Computed values

dicobalt hexacarbonyl tert-butylacetylene adsorbed on α-cristobalite SiO2(101) with 4.9 F per nm², coverage 0.61 per nm², intact
functional: r2SCAN+rVV10
net Bader charge of the adsorbate: 0.02 e
VL shift upon adsorption: 0.02 eV

4H-SiC in P6₃mc, #186, pair made of a Si antisite on the C site and Si-site vanadium, 4H polytype, charge -1, spin 1, on the quasi-cubic site of C and the quasi-cubic site of Si, about C3v symmetry
functional: r2SCAN on HSE06 geometries
total net spin on carbon atoms: 0.17 electrons
total net spin on silicon atoms: 0.23 electrons
total net spin on vanadium atoms: 1.61 electrons

hydroxylated m-HfO₂(1̄11) with 2.3 terminal and 2.3 bridging OH groups per nm², band of the torsion of CH3 bonded to C (mixed with the skeletal bend at Ga bonded to two C and two O; one mode per cell) at the reacting site after the step O-H* + GaEt3 → O-GaEt2* + C2H6, 1.3 nm² cell
functional: r2SCAN+rVV10
remark: such values missed their lab check in r2SCAN+rVV10; the product may have lower forms
harmonic frequency ω: 313 cm⁻¹

RhAl in Pm3̄m, #221, vacancy-assisted Ca migration, on Rh's site, paired with a vacancy of Rh
functional: PBEsol on r2SCAN geometries
remark: the same calculation in r2SCAN missed its lab check; may not be converged with the cell's size; an upper bound
Q at fixed vacancy concentration: 3.34 eV

F/Si(110) at a coverage of one F on every top-layer Si atom, etch step (*Si)(*SiF)SiF2 + HCl(g) → (*Si)SiClF2 + *SiHF (HCl breaking the Si-Si chain bond; once the site has reacted with 1 F2), 1.25 nm² cell
functional: r2SCAN+rVV10
change in the slab's outward dipole per simulation cell on going from the unreacted surface to the saddle point: -0.09 e Å
transition-state Hirshfeld charge of the reacting chlorine atom: -0.07 e
transition-state Hirshfeld charge of the reacting hydrogen atom: -0.01 e
dipole change Δμ per cell along the outward surface normal (adsorbed-product state minus starting surface): 0.10 e Å

aqueous Si(OSiH₃)₃-OH + NH₃ reaction (Si–O cleavage, SiO₂ cluster model), 3 further explicit waters, etchant at 1 mol/L, an alternative to the lowest path found, associative path
functional: ωB97M-V/SMD//B3LYP-D4
remark: this method missed its lab check
Gibbs free energy barrier at 25 °C (largest rise from the reactants or any preceding minimum): 134.7 kJ mol⁻¹

monoclinic ZrO₂, Zr-site Ni (NiZr), net spin 2 μB at charge -2 and 1 μB at charge -3
functional: HISS
remark: one vibration describes it poorly; such values missed their lab check
Huang–Rhys factor S for relaxation in charge state -2 from the geometry of charge state -3: 54
energy of the effective phonon mode at charge -2, 1D configuration coordinate for the -2/-3 transition: 25 meV
energy of the effective phonon mode at charge -3, 1D configuration coordinate for the -2/-3 transition: 18 meV

gas-phase dissociative ionization e⁻ + SiCl3(OtBu) → SiCl2(OtBu)⁺ + Cl + 2 e⁻
functional: CCSD(T)//ωB97X-D3(BJ)
remark: not checked against measurements
0 K thermochemical limit for the reaction: 11.73 eV

the aqueous half-reaction [Fe(C10H12N2O8)(H2O)]⁻ + e⁻ ⇌ [Fe(C10H12N2O8)]²⁻ + H2O, ligand, in any protonation state: ethylenediaminetetraacetate
functional: r2SCAN-D4/SMD//B3LYP-D4 with no outer waters and a literature proton hydration energy
remark: the same calculation in ωB97M-V/SMD missed its lab check; the method's mean absolute error on like measurements is 0.26 V
standard electrode potential relative to the standard hydrogen electrode (SHE): -0.54 V

gaseous GaMe2(OSiH3), name: dimethyl(siloxo)gallium
functional: binary-encounter-Bethe (BEB) theory on G0W0 levels//ωB97X-D3(BJ)
remark: not checked against measurements
total electron-impact ionization cross section at 12 eV: 0.369 Å²
total electron-impact ionization cross section at 15 eV: 1.87 Å²
total electron-impact ionization cross section at 20 eV: 5.46 Å²
total electron-impact ionization cross section at 30 eV: 10.4 Å²
total electron-impact ionization cross section at 50 eV: 14.4 Å²
total electron-impact ionization cross section at 70 eV: 15.3 Å²

Re in P6₃/mmc, #194, freestanding NW (wire axis ∥ [0001], D = 1.25 nm), 37 atoms per repeat, 300 K, current along the wire
functional: RPBE on rescaled r2SCAN geometries
remark: not checked against measurements
ballistic conductance G with a rigid -0.2 eV shift of the Fermi level: 13.0 G₀
ballistic conductance G with a rigid -0.1 eV shift of the Fermi level: 14.2 G₀
ballistic conductance G with a rigid +0.1 eV shift of the Fermi level: 9.95 G₀
ballistic conductance G with a rigid +0.2 eV shift of the Fermi level: 11.6 G₀

single Y atom inserted into an amorphous SiCN:H network with 21 at.% H, charge 0, mean over cells' lowest sites
functional: r2SCAN+rVV10 on r2SCAN geometries
remark: not checked against measurements; the glass is a bond-switching model; the guest binds to a flaw of the glass in some cells; the glass settled further in some cells
E_sol (ref. bulk Y): -1.91 eV
E_sol (ref. free Y atom): -6.25 eV

amorphous In-Ga-Zn oxide (In:Ga:Zn = 5:1:3), O atom (bonded to 1 In and 2 Zn; 2.78 Å from the defect) at two interstitial H from a split H2 (charge 0; as one H on metal and a hydroxyl; the metals nearest to either H are Zn at 1.7 Å, Zn at 2.0 Å, In at 2.5 Å, In at 2.6 Å and In at 2.6 Å)
functional: r2SCAN
remark: not checked against measurements; a learned potential made the glass; with the core hole its sign may differ
initial-state O 1s core-level binding energy shift relative to the O average in the defect-free film: -0.04 eV
O 1s binding energy shift in the initial-state approximation, relative to the same atom without the defect: -0.05 eV

alpha-quartz GeO2 in P3121, Al on Ge's site next to Hf on Ge's site, charge 0, spin 1/2, about C1 symmetry, nucleus: O with 1 Ge at 1.74 Å and 1 Al at 1.75 Å, 2.46 Å from the atom with the most spin
functional: DD-PBE0 on HSE06 geometries
remark: HSE06, which gave the structure, may spread the hole too far; the sign means little, as η is near 1
e²qQ/h for ¹⁷O: 3.95 MHz

gaseous PbMe2, name: dimethyllead
functional: binary-encounter-Bethe (BEB) theory on G0W0 levels//ωB97X-D3(BJ)
remark: this method missed its lab check; too low, as an outer core shell is left out
maximum total electron-impact ionization cross section: 11.8 Å²

CH₃O adsorbed on CO-precovered Mo(110) with 12.5 CO per nm², 1.12 nm² cell
functional: rev-vdW-DF2
closest O(ads)–Mo(surf) contact: 2.12 Å
length of the C–H bond in the adsorbed state: 1.09 Å
length of the C–O bond in the adsorbed state: 1.48 Å

clean Cu(111), reaction W(CO)5* → W(CO)4* + CO* (further dissociation; following W(CO)6 → W(CO)5* + CO*; the grafted W is bonded to four Cu of the surface), 0.88 nm² cell
functional: r2SCAN+rVV10
remark: not checked against measurements
activation energy E_a: 0.70 eV
E_a,rev: 0.21 eV

Aurivillius-phase SrBi₂Ta₂O₉ in Cmc2₁, #36, Ta-site Gd (GdTa), in the growth that favours it most, with chemical potentials relative to the elements of -8.02 eV for Gd and -8.93 eV for Ta
functional: r2SCAN with HSE06 band edges
remark: not converged with the cell's size; the guest's 4f shell is frozen; not checked against measurements
charge-state 0 formation energy (E_F at the VB maximum): 3.15 eV
charge-state -2 formation energy (E_F at the VB maximum): 5.42 eV
defect formation enthalpy with the Fermi energy at midgap: 1.65 eV

amorphous In-Ga-Zn oxide (In:Ga:Zn = 2:3:1), Ga atom (bonded to 5 O; to 6 O without the defect; 2.70 Å from the defect) at interstitial H (charge -1; as a hydroxyl; nearest metals Ga at 2.4 Å, Ga at 2.5 Å, In at 2.6 Å, Ga at 2.7 Å and In at 2.9 Å)
functional: r2SCAN
remark: such values missed their lab check; a learned potential made the glass; it may ionize in a larger cell; metals trap two of the electrons, and in HSE06 such forms are almost never as stable as charge +1
C_Q (e²qQ/h) of ⁷¹Ga: 23.7 MHz
electric field gradient asymmetry parameter: 0.85

P-substituted γ-InSe (R3m, 6.25% P on the Se site, 1.1×10²¹ cm⁻³), bulk layered crystal, periodic array of neutral dopants, site beside 3 In (in its layer's lower half, along z), at the undoped r2SCAN+rVV10 lattice, site symmetry 3m, no spin-orbit coupling
functional: HSE06 on r2SCAN+rVV10 geometries
remark: not checked against measurements; another form is close in energy, and other methods may prefer it
E_VBM − E_F of the pure host at equal hole concentration with a homogeneous compensating background charge: 0.509 eV

clean Rh(111), ordered monolayer of the thiol C11H24OS (R-SH → RS* + ½ H2, R = 11-hydroxyundecyl), 4.02 molecules per nm², 1 per cell
functional: r2SCAN+rVV10 on rev-vdW-DF2 geometries
remark: this kind of calculation missed its lab check; such changes were mostly too negative
Φ_coated − Φ_uncoated: -2.08 eV

Co_Mo with an adjacent Se vacancy in freestanding single-layer 2H-MoSe₂
functional: r2SCAN+rVV10
stable charge state at midgap Fermi level: 0.00 e

Si-Si bond cleavage in Si(SiH₃)(OH)₂-SiH₃ (a cluster model of silicon) by HF in aqueous solution, 1 further explicit water, etchant at 1 mol/L, an alternative to the lowest path found, associative path
functional: PBE0-D3(BJ)/SMD//B3LYP-D4
remark: this method missed its lab check
Gibbs free energy barrier at 25 °C (largest rise from the reactants or any preceding minimum): 101.8 kJ mol⁻¹

clean Ir(111), band of the bend of CH bonded to two C and Ir (mixed with the C-C stretch of CH bonded to two C and Ir; skeletal bend at CH bonded to two C and Ir; the 5th highest in wavenumber of 6 such; one mode per cell) at the reacting site after the step Pt(MeCp)Me3 → Pt(MeCp)Me2* + Me*, 1.0 nm² cell
functional: r2SCAN+rVV10
remark: not checked against measurements; other bonds also changed, which the equation doesn't show; the product may have lower forms
integrated IR absorption intensity per cell, polarised along the surface normal: 0.8 km/mol

NbSi₂ in P6₂22, #180, migration of the B interstitial, in the fastest direction, within the (001) plane
functional: r2SCAN + harmonic transition-state theory
remark: not checked against measurements
log10 of the diffusion coefficient in m²/s at 100 °C: -35.8
log10 of the diffusion coefficient in m²/s at 400 °C: -22.4
log10 of the diffusion coefficient in m²/s at 800 °C: -16.2
Arrhenius activation energy E_a of diffusion at 400 °C: 2.23 eV
common logarithm of the diffusion frequency factor D₀ in m²/s at 400 °C: -5.7

Al₂O₃/GaN(0001) interface, interstitial H (charge -1; 5.2 Å into the amorphous Al2O3 from the interface at the Ga face (0001) of GaN; nearest its centre are H at 0.0 Å, Al at 1.6 Å and Al at 2.3 Å) in a stack
functional: PBEsol on HSE06 geometries
remark: atoms' shifts narrowly missed their lab check; one small model of the interface; the glass has partly ordered; atoms move off their sites
initial-state ΔBE(O 1s) due to the defect (avg. of 2 atoms, 2.9 Å from defect center): -0.38 eV
change in initial-state Al 2p binding energy caused by the defect at one atom 2.9 Å from its centre: -0.23 eV
change in initial-state O 1s binding energy caused by the defect at one atom 3.1 Å from its centre: -0.40 eV
change in initial-state Al 2p binding energy caused by the defect at one atom 3.1 Å from its centre: -0.09 eV
defect-induced initial-state Al 2p binding-energy shift for one atom 3.2 Å from the defect center (lower-valued of 2 site types at that distance): -0.90 eV
initial-state ΔBE(Al 2p) due to the defect (single atom, higher ΔBE of 2 site types 3.2 Å from defect center): -0.29 eV

Si₀.₅Ge₀.₅(100) with each dimer bearing OH at its Si end and H at its Ge end, on alternating sides from dimer to dimer along the row, band of the Ge-H stretch of GeH bonded to Ge and two Si (one mode per cell) at the reacting site after the step O-H* + SiMe3(NMe2) → O-SiMe3* + HNMe2, 1.2 nm² cell
functional: PBEsol
remark: one random arrangement of the alloy; the product may have lower forms
harmonic frequency ω: 1997 cm⁻¹

theta-Al₂O₃, Mg–Si defect pair (MgAl–SiAl), charge +1, spin 1/2, on the Al site with 4 O at a mean 1.77 Å and the Al site with 6 O at a mean 1.93 Å, about C1 symmetry, nucleus: O with 2 Al at 1.83 to 1.96 Å and 1 Mg at 2.12 Å, with the most spin
functional: PBEsol on HSE06 geometries
remark: HSE06, which gave the structure, may spread the hole too far
¹⁷O Fermi contact term: -19.1 MHz
anisotropic ¹⁷O hyperfine coupling constant b (A∥ = a + 2b): -64.5 MHz
e²qQ/h for ¹⁷O: -6.04 MHz
Voronoi spin population of the atom: 0.437 electrons

an O dangling bond (backed by one Si) near the interface of amorphous SiO2 on monolayer MoS2, 1.6 Å into the amorphous SiO2 from interface 1, total charge 0, reaction: O-H + H′2 → O-H′ + HH′
functional: HSE06+D3(BJ)
remark: one path at one site in one model; this method missed its lab check
reactant-state energy measured from the neutral passivated site and a gas-phase H₂ molecule at infinite separation: -0.17 eV
energy of the transition state with respect to a lone neutral passivated site and a free H₂ molecule: 1.93 eV
ΔE of the final state (reference: passivated site alone at q = 0 and free H₂): -0.17 eV

monoclinic As₂Se₃ in P2₁/c, #14, As-site Ca (CaAs), on the 4e site with 3 Se neighbours at a mean 2.42 Å
functional: r2SCAN+rVV10
nearest-neighbor Ca-Se distance (charge state +3): 2.92 Å
Ca displacement from the ideal lattice site, charge state +3: 1.48 Å
nearest-neighbor Ca-Se distance (charge state +1): 2.93 Å
Ca displacement from the ideal lattice site, charge state +1: 1.24 Å
nearest-neighbor Ca-Se distance (charge state -1): 2.86 Å
Ca displacement from the ideal lattice site, charge state -1: 0.70 Å

unsupported (0001) nanosheet of 6 cation layers taken from the wurtzite polymorph of ZnO (P6_3mc), 2×2 cell, with 3 × (Cl⁻ added on the positive face and H⁺ added on the negative face) per 36 Å² cell
functional: r2SCAN+rVV10
remark: not checked against measurements
effective coordination number CN_eff for cation plane 1, starting from the surface with positive polarization charge: 4.4
effective coordination number CN_eff for cation plane 2, starting from the surface with positive polarization charge: 3.9
effective coordination number CN_eff for cation plane 3, starting from the surface with positive polarization charge: 4.0
effective coordination number CN_eff for cation plane 4, starting from the surface with positive polarization charge: 4.0
effective coordination number CN_eff for cation plane 5, starting from the surface with positive polarization charge: 3.9
effective coordination number CN_eff for cation plane 6, starting from the surface with positive polarization charge: 3.8

Ho-doped tetragonal (P42/nmc) HfO₂ with Ho on 6.25% of cation sites and compensating vacancies on 1.56% of O sites, stress-free, one quasi-random Hf30Ho2O63 cell
functional: HSE06
remark: the same calculation in r2SCAN+rVV10 missed its lab check; the tetragonal cell is distorted, and is tetragonal only on average; linear only in small fields; functionals disagree widely
mean strain-clamped static permittivity, electronic plus ionic: 37.4
lowest principal low-frequency permittivity at constant strain, electronic plus ionic: 20.6
middle eigenvalue of the static dielectric tensor at fixed strain: 38.9
largest principal static relative permittivity ε^S: 52.7